Within SevenNet-l3i5 (machine-learned potential), La6BiAsO12 (R-3) (remark: doubtful: the cell and its end members may not have kept one structure) is found to have a ΔH_mix relative to La3BiO6 (R-3) and La3AsO6 (R-3) of -20.89 meV atom⁻¹.